{"compound": "Ba2MgSr8(001) slab", "space_group": "#12", "system": "8.7 Å thick film", "method": "PET-OMat-S (machine-learned potential)", "surface energy per unit area [J/m²]": 0.4}
{"compound": "CaSn2Te3(11-20) slab", "space_group": "#164", "system": "11.1 Å thick film", "method": "LDA", "remark": "doubtful: it includes the strain energy of another functional's geometry", "surface energy per unit area [J/m²]": 0.6}